Simulation summary

formula & space group & method & remark & mixing energy relative to Ag4TeSe5 and Ag4TeS5 in the I4/m structure [meV/atom] \\
\hline
Ag4TeSe2S3 & C2/m & LDA (VWN) & doubtful: it includes the strain energy of another functional's geometry & 3.673 \\